DFT-LDA predicts that AuBiNF in P3m1 has a DOS within ~0.2 eV of EF of 0.436 states/eV per atom and an average Fermi velocity of 5.711 10⁵ m/s.
PET-OMAD-S+D3(BJ) (machine-learned potential) gives LaYO3 in P3m1 (+1.5% uniaxial strain along [0001], other dimensions held) (remark: without LO-TO splitting) an ω_max(Γ) of 453 cm⁻¹.
DFT (PBEsol) gives Lu2IrNi in Fm-3m a crystallographic density Dx of 14.01 g cm⁻³, a mean NN distance of 2.849 Å, an a of 6.581 Å and a Lu-site bond length averaged over the 8 nearest neighbours of 2.849 Å.
DFT (r2SCAN) predicts that LaYSb2 in P4/mmm (remark: doubtful) has an E_f of -1.44 eV atom⁻¹.